First-principles data

formula, symmetry, system, theory, result
GaAlNP, P3m1, "(0001) biaxial strain, ε = +2%", r²SCAN, "E_strained − E_unstrained 9.979 meV atom⁻¹; average in-plane normal stress (+ tensile, − compressive) 5.114 GPa"
monoclinic ZrO2, -, "(001) biaxial strain, ε = -3%", PET-OMAD-S (machine-learned potential), "E_strained − E_unstrained 24.85 meV atom⁻¹; average in-plane normal stress (+ tensile, − compressive) -11.26 GPa"
CuAu-ordered In0.5Ga0.5P, P-4m2, "(001) biaxial strain, ε = +1.5%", GFN1-xTB (tight binding), "E_strained − E_unstrained 3.106 meV atom⁻¹; average in-plane normal stress (+ tensile, − compressive) 1.367 GPa"
ordered Ga0.8Al0.2As, Cm, "under uniaxial strain of +2% in the [010] direction, other dimensions fixed", GFN1-xTB (tight binding), E_strained − E_unstrained 2.690 meV atom⁻¹; uniaxial tensile stress (negative in compression) 1.836 GPa
orthorhombic Tl2Ba2CuO6, Cmce, "(001) biaxial strain, ε = -1.6%", PET-MAD-S 1.6 (machine-learned potential), "E_strained − E_unstrained 4.130 meV atom⁻¹; average in-plane normal stress (+ tensile, − compressive) -2.676 GPa"
CdZnSSe, P3m1, "(0001) biaxial strain, ε = +1%", PBEsol+U, "E_strained − E_unstrained 1.354 meV atom⁻¹; average in-plane normal stress (+ tensile, − compressive) 0.974 GPa"
ordered Ge0.25Si0.75, P3m1, "(10-10) biaxial strain, ε = -1%", GFN1-xTB (tight binding), "E_strained − E_unstrained 2.370 meV atom⁻¹; average in-plane normal stress (+ tensile, − compressive) -1.692 GPa"
Li8HfO6, R-3, "ε_[0001] = +1%, uniaxial", MACE-MPA-0 (machine-learned potential), E_strained − E_unstrained 0.453 meV atom⁻¹; uniaxial tensile stress (negative in compression) 1.590 GPa
Ni3Cu5, P2/m, "(010) biaxial strain, ε = -1.5%", SevenNet-0 (machine-learned potential), "E_strained − E_unstrained 3.180 meV atom⁻¹; average in-plane normal stress (+ tensile, − compressive) -2.982 GPa"
ordered NbAs0.5P1.5, Cm, "ε_[001] = -0.75%, uniaxial", PBE, E_strained − E_unstrained 0.732 meV atom⁻¹; uniaxial tensile stress (negative in compression) -1.872 GPa
ordered Sn1.5Ge1.5N4, Pm, "(001) biaxial strain, ε = +3%", PBEsol, "E_strained − E_unstrained 14.18 meV atom⁻¹; average in-plane normal stress (+ tensile, − compressive) 5.305 GPa"
Lu4ScGaAl2O12, R3, "ε_[1-100] = -1.2%, uniaxial", SevenNet-0 (machine-learned potential), E_strained − E_unstrained 1.137 meV atom⁻¹; uniaxial tensile stress (negative in compression) -2.593 GPa